[DFT-r2SCAN] amorphous ternary oxide containing indium and zinc in a mole ratio of 1 to 3, Zn atom (bonded to 4 O at 1.96 to 2.09 Å), quenched structure 5, no defects (remark: such values missed their lab check; a learned potential made the glass): ⁶⁷Zn quadrupole coupling C_Q (eQV_zz/h) = 18.5 MHz, electric field gradient asymmetry parameter = 0.36
[DFT-PBEsol] O at the Σ5 (001) twist GB in fcc Al, A = 0.80 nm² per solute (remark: only its sign in r2SCAN was checked against measurements): change in Griffith work of interfacial separation per solute atom (Rice-Wang, negative if embrittling), solute kept at the site where cleavage finds it = 0.13 eV
[DFT-r2SCAN] InAl7N8 (Cm, monoclinic), Ce_In, ordered alloy: number of unpaired electrons in the +1 charge state = 0.0, number of unpaired electrons in the 0 charge state = 1, Ce site-projected magnetic moment inside the PAW augmentation sphere, defect charge 0 = 0.82 μ_B
[PBEsol on HSE06 geometries] α-quartz SiO2 (P3221), Al on Si's site next to S on O's site, charge 0, spin 1/2, about C1 symmetry, nucleus: O with 2 Si at 1.61 to 1.62 Å, 3.36 Å from the atom with the most spin: isotropic part of the ¹⁷O hyperfine tensor = -4.52 MHz, axial component of the ¹⁷O hyperfine tensor, (A∥ − A_iso)/2 = -1.75 MHz, ¹⁷O NQCC = -5.05 MHz, net unpaired spin inside the atomic Voronoi polyhedron = 0.014 electrons
[DFT-r2SCAN] amorphous InGaZnO4 of low density (4.75 g/cm³), nearest metal to an H on metal at an O vacancy holding two H (charge 0) (remark: such values missed their lab check, which had only other elements; a learned potential made the glass; some sites include a lasting rearrangement of the glass): unsigned ¹¹⁵In QCC (C_Q), avg. of 6 In sites = 283 MHz, smallest absolute ¹¹⁵In quadrupole coupling constant C_Q among 6 sites where the atom is In = 92 MHz, highest absolute value of C_Q(¹¹⁵In) across 6 sites occupied by indium = 481 MHz, site-to-site variation in the absolute ¹¹⁵In quadrupole coupling constant C_Q (1σ, 6 indium sites) = 156 MHz
[ωB97M-V/SMD//B3LYP-D4] the aqueous oxidation of the Si-Ge bond of Si(OH)3-GeH3 (a cluster model of SiGe) by H2O2 with F⁻, 3 further explicit waters, etchant at 1 mol/L, its parts already together, multistep oxidation (remark: this method missed its lab check): electronic energy ΔE of the prereaction complex referenced to the free reactants = -56.9 kJ/mol, TS1 electronic energy relative to the free reactants (Si-F bond forms) = -29.5 kJ/mol, electronic energy of INT1 (adduct) relative to the isolated reactants = -51.0 kJ/mol, ΔE(TS2, Si–Ge cleavage) relative to separated reactants = -36.6 kJ/mol, Eel(INT2, bond cleaved, new group on the center) − Eel(separated reactants) = -60.0 kJ/mol, electronic energy of the third transition state relative to the separated reactants (Ge-O forms, O-O breaks and H transfer) = -2.5 kJ/mol
[DD-PBE0 on HSE06 geometries] alpha-Al2O3 (R-3c, rhombohedral), Re_Al, charge +1, spin 3/2, about C3 symmetry, nucleus: Al with 6 O at 1.85 to 1.97 Å, 3.3 Å from the atom with the most spin, mean of 3 alike (remark: the isotropic part lacks core polarization): a_iso(²⁷Al) = 5.23 MHz, b(²⁷Al) = (A∥ − A_iso)/2 = 0.77 MHz
[PBE0-D3(BJ)//ωB97X-D3(BJ)] gas-phase protolysis WH2Cp2 + PH3 → WH2(PH2)Cp + CpH (remark: the same calculation in ωB97M-V missed its lab check on activation energies): 298 K enthalpy of the transition structure for elementary step 2 of 2 on the singlet PES relative to infinitely separated reactants = 170.3 kJ/mol
[DFT-HSE06] wurtzite AlN (P63mc, hexagonal), nearest-neighbor Ca_Al–H_i pair, overall spin moment 1 μB when the defect charge is +1, 0 μB when it is 0: (+1/0) defect level above the top of the valence band = 0.49 eV, (+1/0) defect level below the bottom of the conduction band = 5.10 eV
[RPBE on rescaled r²SCAN geometries] RhSi (Pnma, orthorhombic), unsupported (001) film with a thickness of 1.91 nm, made, atomic layers: 24, termination: Si on Rh (both faces), unrelaxed first interlayer spacing: 0.93 Å, temperature: 300 K, current direction: [010] (remark: not checked against measurements): Sharvin conductance per unit width with EF shifted by -0.2 eV = 8.84 G₀/nm, Sharvin conductance per unit width with EF shifted by -0.1 eV = 7.50 G₀/nm, Sharvin conductance per unit width with EF shifted by +0.1 eV = 12.6 G₀/nm, Sharvin conductance per unit width with EF shifted by +0.2 eV = 14.5 G₀/nm
[r²SCAN with half a core hole] amorphous In-Ga-Zn oxide (In:Ga:Zn = 1:4:1), O atom (neighbours Ga at 1.83 Å (which has 4 O), Ga at 1.90 Å (5 O), Zn at 2.20 Å (5 O)), defect-free, quenched sample 4, rearranged to a lower form, 1 eV broadening, energy scale calibrated to ZnO's measured peak (remark: not checked against measurements; a learned potential made the glass): σ_peak (O K-edge absorption, 1st of 2 peaks) = 1.44 Mb, absolute height of the 2nd of 2 peaks in the oxygen K-edge absorption spectrum = 0.79 Mb
[ωB97M-V//ωB97X-D3(BJ)] fragmentation of the vapor-phase THF complex YCl3(C4H8O) on electron capture into a YCl3⁻ ion and a THF molecule, thf: tetrahydrofuran (remark: not checked against measurements): thermodynamic threshold energy at 0 K = 0.15 eV
[PBEsol on r²SCAN geometries] W (Pm-3n, cubic), Be_W, most stable of the symmetry-inequivalent sites (remark: not checked against measurements): dissolution energy of Be, referenced to bulk Be = 0.97 eV
[HSE06 on r²SCAN+rVV10 geometries] polar orthorhombic ZrO2 (space group Pca2_1) with 6.25% of the cations replaced by Nb and 3.12% of the anions replaced by N, σ = 0, Zr30Nb2O62N2 SQS (one configuration), homogeneous P reversal through Pbcm, O anions traversing the metal planes (remark: not checked against measurements): energy barrier for polarization reversal = 158.1 meV per formula unit
[DFT-PBEsol] (10-13) symmetric tilt boundary of hcp ruthenium with tilt axis [1-210], tension ⊥ GB, T = 0 K, fixed lateral cell, 44-site bicrystal, min. width 2.7 Å, GB–GB distance 13 Å, E_cut 450 eV, ε vs. clean bicrystal length, tension > 0: σn at ε = 0% = -0.5 GPa, σn at ε = 3% = 16.4 GPa, σn at ε = 6% = 29.1 GPa, σn at ε = 9% = 37.7 GPa, σn at ε = 10.5% = 40.2 GPa, σn at ε = 11.25% = 38.7 GPa
[r²SCAN+rVV10] short-circuited Ir(111)/Hf0.5Zr0.5O2(111)/Ir(111) capacitor with the film in the ferroelectric Pca2_1 phase, 6 cation planes thick, ordered alloy, fcc Ir strained to fit the film, abrupt single-domain model, polarization counted from cubic fluorite, with 1/2 H added for each outermost cation at its top interface, polarized toward the top interface (remark: the same calculation in HSE06 missed its lab check): n-type Schottky barrier with polarisation pointing away from the interface = 2.10 eV, EC − EF at the interface that the polarisation points towards = 2.02 eV, φBp at the interface where P points from the electrode into the film = 2.49 eV, φBp at the interface where P points from the film into the electrode = 2.58 eV
[rev-vdW-DF2] the reaction HCN* → CH* + N* on Si-terminated NbSi2(10-12) precovered with 2.0 N per nm², 1.53 nm² cell (remark: not checked against measurements; the surface itself rearranges; the search may have missed a lower arrangement of the layer): surface reaction energy ΔE, each adsorbate in its own cell = -0.70 eV
[HSE06 on r²SCAN geometries] amorphous In-Ga-Zn-O (In:Ga:Zn = 2:1:3), Zn atom (neighbours O at 1.92, 1.96 and 2.08 Å; nearest metal Zn at 2.64 Å; 1.59 Å from the defect) with the most spin in its sphere at an O vacancy with one H 3.5 Å away (charge 0; as H on metal; the missing O was bonded to 1 Ga and 3 Zn; the metals nearest to the vacant site are Zn at 1.6 Å, Zn at 2.0 Å, Zn at 2.0 Å, Zn at 2.2 Å and Zn at 3.2 Å) (remark: a learned potential made the glass; this form is never the stable one in HSE06): s-like net spin within the atom's PAW radius = 0.073 electrons, p-orbital spin population in the atom's PAW sphere = 0.063 electrons, d-orbital spin population in the atom's PAW sphere = -0.002 electrons
[r²SCAN+rVV10] otherwise clean Si(001)-2×1, reaction I* + H* → HI(g) (recombinative desorption) at neighbouring atoms of two dimers in one row (Si-I and Ge-H), 2.36 nm² cell (remark: a state with two lone dangling bonds may have a lower, spin-polarized form): outward dipole moment change Δμ per cell after the reaction step, relative to the surface before it, excluding any gas-phase product = 0.00 e Å
[ωB97X-D3(BJ)] reactant complex of the gas-phase abstraction Ru(PhEt)(chd) + F → Ru(cyclo[C(CH2CH2)CHCHCHCHCH])(chd) + HF, doublet; PhEt: ethylbenzene, chd: 1,3-cyclohexadiene: entropy relative to the separated reactants at 298 K and 1 bar = -94.0 J/(mol K), d(Ru–F) of the additional bond between the reactants = 1.95 Å, Mayer bond index of the additional Ru–F bond joining the two reactants = 0.59, sum of Hirshfeld charges on the atoms of the first reactant = 0.38 e, fragment spin population of reactant 1 = 0.94
[DFT-PBEsol] tetragonal (P42/nmc) Hf0.5Zr0.5O2 with Gd on 6.25% of the cation sites, Ge on 3.12% of the cation sites and compensating vacancies on 1.56% of the O sites, stress-free, one quasi-random Zr15Hf14Gd2GeO63 cell (remark: not checked against measurements): average high-frequency dielectric constant ε∞ = 5.29
[PBE0-D3(BJ)//ωB97X-D3(BJ)] the gas-phase dissociation Cr(CO)4(NH3) → Cr(CO)4 + NH3 (remark: not checked against measurements): bond dissociation energy (BDE) at 0 K = 1.37 eV
[ωB97M-V//ωB97X-D3(BJ)] gas-phase dissociation W(CO)5(SMe2)⁺ → W(CO)4(SMe2) + CO⁺ (remark: not checked against measurements; far from the other functionals): reaction energy for dissociation at 0 K = 8.78 eV
[RPBE//r²SCAN+rVV10] CuBr(110), reaction Cu* + CO(g) → Cu(CO)* at a top Cu atom (originally bonded to 3 Br), 1.78 nm² cell (remark: not checked against measurements; the whole slab distorted, so it may not be the real surface): reaction energy ΔE for taking up the ligand = -0.66 eV
[rev-vdW-DF2 with spin-orbit coupling] BP/WSSe bilayer with BP on top and WSSe ordered S-W-Se from the bottom, in AbA Ca stacking, registry given bottom first, anions in caps, strained to a shared lattice constant a (remark: not checked against measurements): energy of the valence band top at K measured from the vacuum level above = -4.886 eV, fraction of the VBM probability density in layer 1 from the bottom = 92 %, fraction of the VBM probability density in layer 2 from the bottom = 8 %, E_CBM at K w.r.t. the vacuum above the top surface = -4.385 eV, proportion of the conduction-band-edge state localised in layer 1 from the bottom = 5 %, proportion of the conduction-band-edge state localised in layer 2 from the bottom = 95 %
[r²SCAN+rVV10] GaF3(01-12) at its fivefold site, ligand transfer F* + B(CH3)3 → CH3* + BF(CH3)2, which hands CH3 to a top Ga atom (originally bonded to 5 F), 2.01 nm² slab cell (remark: this method missed its lab check on barriers; a lower path may exist): reaction barrier with respect to the adsorbed reactant = 0.23 eV, TS energy relative to separated reactants = -0.58 eV, reverse activation energy from the adsorbed products = 0.60 eV
[r²SCAN+rVV10] (001)-oriented polar orthorhombic ZrO2 (space group Pca2_1) between short-circuited (110)-oriented tungsten electrodes, 8 cation planes thick, bcc W strained to fit the film, abrupt single-domain model, polarization counted from cubic fluorite, polarized from bottom to top, with one O moved from the film's outermost layer into the electrode at the bottom interface, one per 80 Å², neutral cell, planes counted from the interface that the polarization points away from (remark: not checked against measurements): band shift ΔE in cation layer 7 (defective minus pristine, Fermi levels aligned) = 0.01 eV, band shift ΔE in cation layer 8 (defective minus pristine, Fermi levels aligned) = 0.00 eV
[DFT-r2SCAN] atom of manganese in place of silicon at the coincidence boundary between (0001)-oriented ruthenium and the Si-terminated (111) face of CoSi2, lowest-energy site, 1 solute per 0.86 nm², 7:13 coincidence of surface cells, 5.2° rotation, Ru strained 2% and 2% (remark: an idealized interface, with no sites tried inside the Ru): solute-to-nearest-Co distance for the Mn solute = 2.36 Å, solute-to-nearest-Si distance for the Mn solute = 2.63 Å, solute-to-nearest-Ru distance for the Mn solute = 2.70 Å, Bader partial charge of the Mn impurity atom = 0.70 e, Hirshfeld magnetic moment of the manganese solute = 3.33 μ_B, manganese solute atomic volume from Voronoi analysis = 13.2 Å^3
[r²SCAN+rVV10] antipolar orthorhombic (Pbca) ZrO2 with Al on 6.25% of the cation sites and compensating vacancies on 1.56% of the O sites, with the dopants filling adjacent cation planes in turn, normal to the polar phase's c axis, stress-free, Zr30Al2O63 cell: cell volume per cation = 33.23 Å^3
[G0W0 from r²SCAN + r²SCAN relaxation energies] luzonite Ga3AlAs4 (P-43m, cubic), Ti_Al, ordered alloy (remark: less sure for a partly filled d or f shell; not converged with the cell's size; not checked against measurements): (+1/0) defect level above the top of the valence band = 0.93 eV
[DFT-r2SCAN] amorphous In-Zn oxide (In:Zn = 1:1), In atom (bonded to 6 O; 3.61 Å from the defect) at an O vacancy holding one H (charge +1; as H on metal; the missing O was bonded to 2 In and 2 Zn; nearest metals Zn at 1.9 Å, In at 2.1 Å, Zn at 2.6 Å, In at 3.0 Å and In at 3.6 Å) (remark: such values missed their lab check, which had only other elements; a learned potential made the glass): ¹¹⁵In C_Q = 137 MHz, electric field gradient asymmetry parameter = 0.72
[DFT-r2SCAN] an O vacancy near the interface of HfO2/SiO2 on Si(001), 0.8 Å into the amorphous SiO2 from interface 3, the second interface of SiO2 with HfO2, at a site bonded to 2 Hf + 1 Si (remark: one site in one model; the defect moves or rebonds away from this site; not converged with the cell's size; the same calculation in HSE06 missed its lab check): defect effective U parameter centered on charge state +1 = -1.32 eV